gaseous ZrI2⁺, doublet, cation of: zirconium diiodide / ωB97X-D3(BJ) / distance between the central Zr atom and a coordinating I atom: 2.569 Å / I–Zr–I angle: 110 °